Task: estimate the RPBE at r²SCAN's lattice result for the copper–carbon complex (Cu_i–C_O) in alpha-aluminium oxide (charge state 0, C1 symmetry).
Answer: mean C–Al distance (defect C to 3 Al neighbours) 1.918 angstrom

Q: What does r²SCAN+rVV10 give for a 6-atom Fe cluster on bare GaAs(110) (lowest heaped or upright form)?
A: The minimum Fe-Fe interatomic distance in the cluster is 2.33 angstrom, the minimum distance to surface As atoms is 2.43 angstrom, the Q_Bader of the cluster is 1.43 e, the net Hirshfeld spin moment of the cluster is 17.9 Bohr magnetons and the cluster–substrate binding energy excluding the relaxation of the detached cluster (positive = bound) is 6.71 eV.

Q: What does HSE06 ΔSCF on r²SCAN+rVV10 geometries give for a surface Ge atom (bonded to 3 Ge, and to Cl of the adsorbate; 0.5 Å below the adsorbate-free surface's top heavy atom; one of 2 alike) beside the adsorbed product of the step MoO2Cl* → MoO2* + Cl* (earlier: MoO2Cl2 dissociates at its bond to Cl) on bare Ge(100), with buckled dimers (p(2×2)) (coverage 0.78 per nm²) (remark: its lab check passed, but had no case like this; a 3p hole stands in for the 3d one; the product may have lower forms)?
A: The Ge 3d5/2 BE (vs. E_vac of the adsorbate-free surface, one-point calibration to experiment) is 34.39 eV and the Ge 3d5/2 relative binding energy (substrate line set to zero) is 0.57 eV.

Task: estimate the r²SCAN+rVV10 result for polar orthorhombic HfO2 (space group 29) with a cation-site Sn fraction of 6.25% ((001) film, 0% biaxial strain, Hf30Sn2O64 SQS cell, homogeneous polarization switching with polar and spacer layers interchanged) (remark: this method missed its lab check; real films switch at far lower fields).
Answer: intrinsic coercive field from the maximum slope of the switching path, forward 17.1 MV/cm and intrinsic coercive field from the maximum slope of the switching path, backward 17.5 MV/cm